GaN, H_i, charge +1, atom: Ga with 4 N at 1.88 to 2.43 Å and 1 H at 1.91 Å, 1.9 Å from the defect
functional: PBEsol ΔSCF on r2SCAN geometries
remark: such values missed their lab check, which had only other elements
ΔBE(Ga 2p) vs. defect-free bulk: 1.15 eV